PBEsol gives NbTi3Sb2P2 (P3m1) (+1.5% uniaxial strain along [0001]) a lowest optical phonon at the zone centre (negative if imaginary) of 97.66 cm⁻¹.
PBEsol gives Ag₂PtNiO₄ (No. 10) (+3% uniaxial strain along [010]) a lowest optical phonon at the zone centre (negative if imaginary) of 16.25 cm⁻¹.